Calculated properties

formula & space group & method & phonon free energy at 50 K [meV per atom] & phonon free energy at 100 K [meV per atom] & phonon free energy at 200 K [meV per atom] & phonon free energy at 298 K [meV per atom] & phonon free energy at 600 K [meV per atom] & phonon free energy at 1000 K [meV per atom] \\
\hline
Cd$_{2}$Ru(CN)$_{6}$ & P$\bar{3}$1m & r2SCAN meta-GGA & 100 & 98 & 87 & 70 & -18 & -185 \\
Ba$_{2}$Cu$_{2}$ZrSe$_{5}$ & C2/m & r²SCAN+rVV10 & 22 & 16 & -9 & -46 & -202 & -470 \\
ordered K$_{0.75}$Li$_{0.25}$Si & Pnma & r2SCAN meta-GGA & 35 & 31 & 10 & -20 & -155 & -392 \\
Sr$_{2}$CdAs$_{2}$ & Cmc2$_{1}$ & r²SCAN+rVV10 & 22 & 16 & -10 & -47 & -204 & -473 \\
MgMn$_{2}$V$_{2}$O$_{8}$ & Amm2 & r²SCAN+U & 70 & 69 & 59 & 43 & -44 & -213 \\
Ta6Ni16Si7 & Fm-3m & r2SCAN meta-GGA & 43 & 41 & 28 & 6 & -104 & -308 \\
Cu2Al6O5(BO3)4 & Cm & r2SCAN meta-GGA & 103 & 102 & 97 & 87 & 27 & -103 \\
EuTiO3Cl & C2/m & r2SCAN meta-GGA & 57 & 55 & 44 & 24 & -75 & -262 \\
Cs$_{2}$Te$_{5}$ & Cmcm & r²SCAN+rVV10 & 11 & 0.0 & -37 & -87 & -285 & -607 \\
P3-NaVS$_{2}$ & - & r2SCAN meta-GGA & 39 & 37 & 23 & -1 & -117 & -329 \\
PtSnSe & Pca2$_{1}$ & r2SCAN meta-GGA & 27 & 23 & 3 & -29 & -169 & -414 \\
C40 NbGe$_{2}$ & - & r2SCAN meta-GGA & 33 & 30 & 14 & -13 & -138 & -363 \\
Cr(PO$_{4}$)F & C2/c & r²SCAN+U & 87 & 86 & 80 & 67 & -4 & -150 \\
Al$_{2}$SbTe$_{4}$ & P4/nnc & r²SCAN+rVV10 & 26 & 20 & -6 & -43 & -199 & -464 \\
orthorhombic perovskite SrTcO$_{3}$ & Pnma & r2SCAN meta-GGA & 60 & 58 & 48 & 29 & -65 & -245 \\
MnIn$_{2}$TiO$_{6}$ & R3 & r²SCAN+U & 62 & 61 & 52 & 36 & -52 & -225 \\
RbOH & Cmc2$_{1}$ & r2SCAN meta-GGA & 123 & 119 & 102 & 77 & -33 & -228 \\
Cr4SnSe8 & F-43m & r2SCAN meta-GGA & 31 & 27 & 8 & -22 & -156 & -394 \\
tetragonal TaNi$_{3}$ & - & r2SCAN meta-GGA & 35 & 32 & 17 & -9 & -130 & -350 \\
CaPd$_{3}$In$_{2}$ & P6$_{3}$/mmc & r2SCAN meta-GGA & 22 & 16 & -9 & -45 & -201 & -468 \\
MnGa2MoO6 & C2/c & r²SCAN+U & 68 & 66 & 58 & 42 & -42 & -208 \\
Zn$_{2}$ZrF$_{8}$ & C2/m & r2SCAN meta-GGA & 49 & 46 & 33 & 11 & -97 & -298 \\
SrAl$_{2}$P$_{2}$ & P6$_{3}$/mmc & r2SCAN meta-GGA & 44 & 42 & 29 & 7 & -101 & -304 \\
AuAl & Pnma & r2SCAN meta-GGA & 29 & 24 & 1 & -32 & -177 & -429 \\
Y3ScS6 & R-3 & r2SCAN meta-GGA & 37 & 35 & 19 & -7 & -127 & -346 \\
GaV$_{2}$O$_{5}$ & C2/c & r²SCAN+U & 72 & 70 & 62 & 47 & -34 & -196 \\
Ba5(BO3)3F & Pnma & r2SCAN meta-GGA & 74 & 71 & 57 & 35 & -66 & -253 \\
Ba$_{2}$Nb$_{2}$O$_{7}$ & Cmc2$_{1}$ & r2SCAN meta-GGA & 59 & 57 & 45 & 25 & -75 & -262 \\
KIn(TeO$_{3}$)$_{2}$ & Pnma & r2SCAN meta-GGA & 57 & 54 & 40 & 18 & -88 & -285 \\
Sr$_{5}$Sn$_{2}$As$_{6}$ & Pbam & r²SCAN+rVV10 & 23 & 17 & -7 & -44 & -198 & -463 \\
La$_{2}$Si$_{2}$O$_{7}$ & P2$_{1}$/c & r2SCAN meta-GGA & 77 & 75 & 65 & 48 & -39 & -207 \\
Na$_{3}$Mg$_{2}$P$_{5}$O$_{16}$ & P2/c & r2SCAN meta-GGA & 91 & 90 & 82 & 68 & -7 & -157 \\